The etch step *InF2 + HF(g) → *InF2-F + H (on 1 O) (HF splitting its H-F bond) on fluorinated cubic bixbyite In2O3(111) (bridging F: 3.4 nm⁻²) (cell area 1.78 nm²) was studied in r²SCAN+rVV10, where its d(In–F) of the new bond in the product equals 2.02 Å. Within r²SCAN+rVV10, the etch step *In + *OH + HF(g) + HF(g) → *In-F + HF(g) + H2O(g) (HF turning OH into H2O, with a second HF as the proton's relay, with its F going to In) on a-InGaZnO4 surface, OH coverage 6.9 nm⁻² (1.16 nm² supercell) (remark: one patch of a glass that a learned potential made; the surface is metastable, as it has a lower form) is found to have a bond length of the newly formed In–F bond in the product state of 2.02 Å.